Computed values

Within HSE06, an As dangling bond (backed by one As, one Ga and one In) with added O near the interface of Al2O3 on As-terminated In0.5Ga0.5As(001) (0.9 Å into the In0.5Ga0.5As from interface 1, the upper As-terminated (001) face of In0.5Ga0.5As against Al2O3) (remark: one site in one model; the site was built around H, so may be tight; a lower structure may be missing; the passivant also bonds to other atoms; not checked against measurements) is found to have a ΔE_rxn for passivation at EF = (EC + EV)/2 of In₀.₅Ga₀.₅As (molecular O₂ reservoir, negative = exothermic) of -2.74 eV and a passivation reaction energy (negative if exothermic) from H2O, releasing H2 (Fermi level at mid-gap of In0.5Ga0.5As) of -0.13 eV.